Calculated properties

Q: What does r²SCAN+rVV10 give for the reaction Ru(dmbd)(CO)3 → Ru(dmbd)(CO)2* + CO* (Ru(dmbd)(CO)3 = tricarbonyl(2,3-dimethylbutadiene)ruthenium) at a full inhibitor layer of bis(dimethylamino)dimethylsilane (bound by SiMe2(NMe2)2 → SiC6H17N2* + ½ H2; 1.9 per nm²) on Ru(0001) (clean surface) (1.57 nm² cell) (remark: the inhibitors move aside, over an unknown barrier)?
A: The q_Bader of the reacting C atom at the transition state is 0.63 e.

Q: What does DD-PBE0 on r²SCAN geometries give for an extra Ca atom in amorphous sp²-bonded BN (charge +2, Fermi level at mid-gap, mean over cells' lowest sites) (remark: not checked against measurements; the glass is a bond-switching model; the glass settled further in some cells; this method may prefer other sites)?
A: The E_sol (ref. free Ca atom) is -3.77 eV.

Task: estimate the LAK on r²SCAN geometries result for an O atom (bonded to 3 In at 2.06 to 2.25 Å) in amorphous indium gallium zinc oxide with an atomic ratio of In:Ga:Zn = 4:2:3 (defect-free, quenched sample 5) (remark: such values missed their lab check; a learned potential made the glass).
Answer: C_Q(¹⁷O) -2.94 MHz

Q: What does optB88-vdW//rev-vdW-DF2 give for the reaction Cu(iPr-amd)* → Cu(CH3CH(CH2)NC(CH3)NCH(CH3)CH3)* + H* on Al-terminated θ-CuAl2(001) precovered with 3.8 CH3 per nm² (1.83 nm² cell, iPr-amd: N,N'-diisopropylacetamidinate) (remark: the same calculation in rev-vdW-DF2 missed its lab check on clean surfaces' barriers; the surface itself rearranges; the layer rearranges into a lower form than its reference; the search may have missed a lower arrangement of the layer)?
A: The energy barrier for the surface reaction from the adsorbed initial state is 1.90 eV.

Q: What does ωB97M-V//ωB97X-D3(BJ) give for the fragmentation of gas-phase TiF(OH)3⁺ to OH⁺ and neutral TiF(OH)2 (remark: not checked against measurements)?
A: The dissociation energy D_0 is 6.49 eV.

Q: What does HSE06 ΔSCF give for a Ge atom (bonded to 1 O at 1.83 Å and 3 Ge at 2.46 to 2.64 Å; 2.6 Å from the defect's centre; 0.5 Å into the Ge from the interface) at a Ge dangling bond (backed by two O and one Ge) (charge -1; 1.5 Å into the amorphous GeO2 from the interface) in a stack of (001)Ge/GeO2 structure (model no. 2) (remark: atoms' shifts narrowly missed their lab check; one small model of the interface)?
A: The Ge 2p CLS vs. the average BE inside defect-free Ge is -0.46 eV.

Q: What does r2SCAN give for a Zn atom (neighbours O at 1.85, 1.96, 1.98 and 2.33 Å; nearest metal In at 2.70 Å; 2.7 Å from the defect) at an O vacancy (charge +2; the missing O was bonded to 3 In and 1 Zn; nearest metals In at 2.4 Å, In at 2.5 Å, Zn at 2.7 Å, In at 2.9 Å and Zn at 3.1 Å) in amorphous In-Ga-Zn oxide (In:Ga:Zn = 5:1:6) (remark: such values missed their lab check; a learned potential made the glass)?
A: The zinc-67 quadrupolar coupling C_Q is 40.2 MHz and the quadrupolar asymmetry parameter ηQ is 0.53.

Task: estimate the PBEsol result for a free-standing 0.49 nm thick (110) film of cubic Co in Fm-3m (4 atomic layers).
Answer: N(EF) 1.05 states/(eV atom)

Task: estimate the PBEsol result for wurtzite Al0.67Sc0.33N co-doped with Mg (4.17% of cation sites) and Ti (4.17% of cation sites) (stress-free, one quasi-random Al28Sc16Ti2Mg2N48 cell, single domain) (remark: the same calculation in r2SCAN+rVV10 missed its lab check).
Answer: piezoelectric coefficient d33 42.8 pm/V, piezoelectric coefficient d31 -14.9 pm/V, piezoelectric coefficient d15 -2.3 pm/V and effective thin-film piezoelectric constant d33,f, clamped in plane, along c 18.27 pm/V

Q: What does LAK on r²SCAN geometries give for a Zn atom (with a share of the trapped electrons; neighbours O at 1.89 and 1.95 Å; nearest metal Ga at 2.34 Å; 2.74 Å from the defect) at interstitial H (charge -1; as a hydroxyl; nearest metals Ga at 2.4 Å, Zn at 2.5 Å, Ga at 2.5 Å, Zn at 2.7 Å and Zn at 2.8 Å) in InGaZnO4 quenched into the amorphous state at 3 K ps⁻¹ (remark: such values missed their lab check; a learned potential made the glass; it may ionize in a larger cell; metals trap two of the electrons, and in HSE06 such forms are almost never as stable as charge +1; includes a lasting rearrangement of the glass)?
A: The zinc-67 quadrupolar coupling C_Q is 48.2 MHz and the quadrupolar asymmetry parameter ηQ is 0.75.

Task: estimate the r²SCAN+rVV10 with spin–orbit coupling result for Bi-site O in free-standing BiOCl single layer (remark: such values missed their lab check).
Answer: (1-/0) charge transition level above the VBM 0.41 eV, (1-/0) charge transition level below the CBM 2.43 eV, vacuum-referenced (0/-1) charge transition level -7.32 eV, (2-/1-) charge transition level above the VBM 1.79 eV, (2-/1-) charge transition level below the CBM 1.05 eV and vacuum-referenced (-1/-2) charge transition level -5.94 eV

Task: estimate the r²SCAN+rVV10//rev-vdW-DF2 result for CH3N(C)CH2CH2N(CH3)CH3* → CH3N(C)CH2CH2N(CH2)CH3* + H* on Al/Ni-terminated NiAl(110) (remark: the same calculation in rev-vdW-DF2 missed its lab check).
Answer: energy barrier for the surface reaction from the adsorbed initial state 1.36 eV

Q: What does PBE0-D3(BJ) give for the gas-phase reaction SiMe(OH)3 → SiMe(OH)2 + OH (remark: not checked against measurements)?
A: The ΔH_diss(298 K) of the bond is 542.9 kJ/mol and the reaction entropy at a temperature of 298 K and a pressure of 1 bar is 161 J/(mol K).

Task: estimate the r²SCAN+rVV10 result for the reaction SiH2(g) → SiH2* (addition to dangling bonds; the Si atom bridges the two sites) at the two atoms of one dimer (bare Si and bare Si) on Si(001)-(2×1) with all other surface sites capped by Cl (2.36 nm² cell) (remark: this method missed its lab check on barriers; no saddle was found).
Answer: activation energy relative to the initial point of the path 0.00 eV

Q: What does r2SCAN give for dissolved Cu in cubic TaC in Fm-3m (rich limits set by the pure elements or spontaneous vacancies, ignoring other compounds) (remark: this method missed its lab check)?
A: The Q (V_Ta mechanism, equilibrium, Ta-rich, from the most stable site) is 7.12 eV, the Ta-rich equilibrium activation enthalpy of diffusion via V_C, with its most stable site as the zero of energy is 2.74 eV, the C-rich equilibrium activation enthalpy of diffusion via V_Ta, with its most stable site as the zero of energy is 6.18 eV and the Q (V_C mechanism, equilibrium, C-rich, from the most stable site) is 4.33 eV.

Q: What does transition-state theory on rev-vdW-DF2//r²SCAN+rVV10 give for the ligand transfer F* + SiCl4 → Cl* + SiFCl3, which hands Cl to a top Zn atom (originally bonded to 4 F and 1 O) on fluorine-passivated wurtzite ZnO(10-10) with 11.9 fluorine atoms per nm² (1.34 nm² cell) (remark: r2SCAN+rVV10 missed its lab check on barriers; the surface is metastable, as it has a lower form)?
A: The lg(r/s⁻¹) per free surface site at 150 °C, starting from the gas at a pressure of 1 Torr is -2.6, the lg(r/s⁻¹) per free surface site at 250 °C, starting from the gas at a pressure of 1 Torr is -1.9, the lg(r/s⁻¹) per free surface site at 350 °C, starting from the gas at a pressure of 1 Torr is -1.4, the log10 of the rate constant (s⁻¹) from the adsorbed state at 150 °C is 4.5, the log10 of the rate constant (s⁻¹) from the adsorbed state at 250 °C is 5.9 and the log10 of the rate constant (s⁻¹) from the adsorbed state at 350 °C is 6.8.

Task: estimate the rev-vdW-DF2 result for P in place of one Ir atom in the top plane of the Ir(100) surface (P relaxes off the site) (remark: the real surface reconstructs, unlike this one).
Answer: height h of P above the top atoms of the bare surface 1.20 angstrom, distance of P from the ideal lattice position 2.24 angstrom, nearest P–Ir separation 2.28 angstrom, QTAIM charge of P 0.18 e and largest shift in a host atom's position 0.08 angstrom

Q: What does LDA on r²SCAN+rVV10 geometries give for a free-standing θ-Al2O3(001) slab (C2/m) with 7 cation layers (indexed on a 11.8 × 2.9 × 5.6 Å cell, bare) (remark: not checked against measurements)?
A: The E_surf (mean of both faces) is 2.04 J m⁻², the energy relative to the bulk α (corundum, R-3c) phase is 439.4 meV per cation, the energy of the crystal that it was cut from relative to the bulk α (corundum, R-3c) phase is 127.8 meV per cation and the absolute vacuum-level difference between the two surfaces is 1.67 eV.

Q: What does r²SCAN+rVV10 give for EtOH adsorbed on hydroxylated monoclinic HfO2(-111), with 2.3 terminal OH, 2.3 bridging OH and 2.3 H2O per nm² (coverage 0.76 per nm², intact)?
A: The shortest O-Hf bond length between adsorbate and surface is 2.30 angstrom, the largest O-H bond length change upon adsorption is 0.019 angstrom and the largest C-O bond length change upon adsorption is 0.016 angstrom.

Task: estimate the B3LYP-D4/C-PCM with 12 explicit outer waters result for aqueous [WOCl(OH)2(H2O)2] (octahedral, doublet).
Answer: mean bond length ⟨W–Cl⟩ 2.468 angstrom, mean bond length ⟨W–O_oxo⟩ 1.720 angstrom, ⟨r(W–OOH)⟩ 1.957 angstrom, mean bond length ⟨W–Ow⟩ 2.260 angstrom, total number of HBs donated to the outer solvating waters 5 and number of hydrogen bonds donated to the solute by outer-shell water molecules 3

Task: estimate the r²SCAN+rVV10 result for tricarbonyl(trimethylenemethane)ruthenium adsorbed on a full inhibitor layer of trimethoxy(propyl)silane (bound by Si(nPr)(OMe)3 + H* → SiC5H13O2* + CH4O; 2.3 per nm²) on hydroxylated m-ZrO2(-111) surface (4.5 bridging OH/nm²) (1.33 nm² cell) (remark: not checked against measurements; includes a rearrangement of the surface).
Answer: adsorption energy of the intact molecule, negative when bound -0.52 eV

Task: estimate the r²SCAN+rVV10 result for the reaction [S]* + SiH(NMe2)3 → NMe2* + [S]SiH(NMe2)2* (SiH(NMe2)3 = tris(dimethylamino)silane) at a full inhibitor layer of butanethiol (bound by BuSH → C4H9* + S* + ½ H2; 2.7 per nm²) on W(110) (clean surface) (1.48 nm² cell) (remark: not checked against measurements; an unconfirmed saddle).
Answer: ETS relative to the separated reactants 2.30 eV and ETS − EIS, with the adsorbed state as initial state (IS) 3.17 eV

Task: estimate the ωB97M-V//ωB97X-D3(BJ) result for gaseous CClBr2⁻ (anion of: dibromochloromethyl radical).
Answer: ground-state spin multiplicity (2S + 1) 1

Task: estimate the HSE06 result for a Mo-on-La substitution (Mo(La)) in A-La2O3.
Answer: free-to-bound emission linewidth at 300 K (electron capture in charge state +3) 0.74 eV

Q: What does rev-vdW-DF2 give for gaseous W(iPr-amd)(C5Me5)(NtBu) (from the crystal with space group Pnma, 4 formula units per primitive cell)?
A: The total dipole moment is 2.50 D, the ⟨W–N⟩ is 2.031 angstrom and the ⟨W–C⟩ is 2.351 angstrom.

Task: estimate the PBEsol on HSE06 geometries result for the O-O pair (O(i)–O(i)) in alpha-quartz SiO2 in P3221 (charge +1, spin 1/2, about C2 symmetry, nucleus: Si with 4 O at 1.60 to 1.62 Å, 3.59 Å from the atom with the most spin, mean of 2 alike).
Answer: local spin population from Voronoi analysis 0.000 electrons

Task: estimate the DD-PBE0 on HSE06 geometries result for a Cu-on-Si substitution (Cu(Si)) in 4H-SiC (4H polytype, charge +1, spin 1, on the hexagonal site of Si, about C1 symmetry, nucleus: Cu with 4 C at 2.00 to 2.02 Å, part of the defect, 2.01 Å from the atom with the most spin) (remark: not checked against measurements).
Answer: nuclear quadrupole coupling constant e²qQ/h of ⁶³Cu -39.0 MHz

Task: estimate the ωB97M-V//PBE0-D3(BJ) result for the gas-phase reaction [GaF3]2 → 2 GaF3.
Answer: ΔH_diss at 298 K 168.2 kJ/mol, reaction Gibbs energy, ΔrG, at T = 298 K and p = 1 bar 119 kJ/mol, reaction Gibbs energy, ΔrG, at T = 500 K and p = 1 bar 84 kJ/mol and reaction Gibbs energy, ΔrG, at T = 700 K and p = 1 bar 50 kJ/mol

Q: What does r²SCAN+rVV10//rev-vdW-DF2 give for (CH3)3CNH2* → CH3C(CH2)(CH3)NH2* + H* on N/Ti-terminated TiN(100) (remark: not checked against measurements)?
A: The ΔE of reaction with adsorbates at infinite separation is 0.66 eV.

Q: What does PBE0-D3(BJ) on r²SCAN+rVV10 geometries give for the reaction Si-N + H2 → Si-H + H-N of one molecule with one Si-N bond in vitreous Si2N2O (lowest found in a search over such bonds) (remark: the same calculation in r2SCAN+rVV10 missed its lab check on reaction energies; a learned potential made the glass)?
A: The energy of reaction from the separated gas molecule and glass, negative when energetically favored is -0.94 eV.

Q: What does HSE06 give for Mn on Ti's site in anatase TiO2 in I41/amd (in its lowest form at each charge) (remark: an unsure charge correction; the supercell may bias an open shell's anisotropy; a doubtful electronic state; not checked against measurements)?
A: The defect level E(-1/-2) − Ev, hydrostatic strain with ΔV/V₀ = +1.5% is 3.054 eV, the Fermi level above EV at which the stable charge state changes between -1 and -2, with +2% biaxial strain in the (001) plane is 3.075 eV and the ε(-1/-2) − E_VBM under [100] uniaxial stress at +1% strain is 3.178 eV.

Task: estimate the B2GP-PLYP-D3(BJ)//ωB97X-D3(BJ) result for the gas-phase dissociative electron attachment e⁻ + HCOCl → ClCO⁻ (as loosely held pieces) + H (remark: not checked against measurements).
Answer: thermodynamic energy threshold E_thr at 0 K 0.44 eV